Simulation summary

[PBEsol ΔSCF on HSE06 geometries] As-terminated In0.5Ga0.5As(001) capped with Al2O3, Al atom (bonded to 5 O at 1.84 to 2.12 Å and 1 As at 2.73 Å; bonded to the added O; 1.4 Å into the amorphous Al2O3 from the interface) at an As dangling bond (backed by one Al, one Ga and one In) with added OH (charge -1; spin moment 1 μB; 0.1 Å into the In0.5Ga0.5As from the interface) in a stack (remark: atoms' shifts narrowly missed their lab check; one small model of the interface; the alloy is an ordered stand-in; the passivant doesn't stay bonded at the defect; the defect has rebonded away from its first site; the frozen core made Al's shifts 12% off in test molecules): initial-state part of the Al 2p shift (relative to the same atom without the defect) = -0.37 eV, final-state (screening) part of the Al 2p shift (relative to the same atom without the defect) = -0.06 eV